Calculated properties

Formula	Symmetry	Case	Functional	Remark	Result
CdHgPBr	#25	-	GW (G0W0@PBE)	-	calculated lowest direct bandgap 2.019 eV
rock-salt ZrN	Fm-3m	+4.5% biaxial strain in the (110) plane	SevenNet-l3i5 (machine-learned potential)	without LO-TO splitting	top zone-centre optical mode 416 1/cm